Crystal; Symmetry; Method; Remark; Largest site-resolved magnetic moment [μ_B]; Magnetization [T]; min(E_non-FM) − EFM [meV per magnetic atom]
GdMoO4Cl; C2/m; r2SCAN+rVV10; the magnetic order is undecided; 6.87; 0.00; 0.0
Ra2MnCl6; P-3m1, #164; r2SCAN+U; -; 4.47; 0.00; -1.4